Calculated properties

Q: What does PBE0@PBE give for HfSi2N4 in Imma (on the lattice of GeSi2N4)?
A: The calculated band gap is 2.43 eV.

Q: What does PBEsol give for Cu2Sc2S3Se in C2, #5 (ε = -3% along [100], all other strain components zero)?
A: The calculated band gap is 1.08 eV.